First-principles data

Within r2SCAN+rVV10, a single Cr adatom on Si(111), with one F on each top Si atom (remark: an idealized termination) is found to have a shortest distance to an F atom at the most stable adsorption site of 2.03 Å, an elevation above the unadsorbed surface's outermost atom at the energetically lowest site of 0.26 Å and an adatom local spin magnetic moment, magnitude, by Hirshfeld analysis at the energetically most favourable site of 4.47 Bohr magnetons.